First-principles data

PBE run on ZrBH (R-3m) finished: formation energy from the elements = -0.79 eV per atom
r²SCAN+rVV10 run on K2NaH3 (P-3m1) finished: formation energy from the elements = -0.28 eV per atom
r²SCAN+rVV10 run on Rb2TlPo6 (I4/mmm) finished: formation energy from the elements = -0.44 eV per atom
r2SCAN run on PtNa2P (No. 160) finished: formation energy from the elements = -0.53 eV per atom
r2SCAN run on FeNbN2 (P63/mmc) finished: formation energy from the elements = -0.69 eV per atom
r²SCAN+rVV10 run on GaRhTi (No. 194) finished: formation energy from the elements = -0.80 eV per atom
r2SCAN run on PbNaF3 (No. 173) finished: formation energy from the elements = -2.65 eV per atom
r2SCAN run on CuAs2 (No. 205) finished: formation energy from the elements = 0.09 eV per atom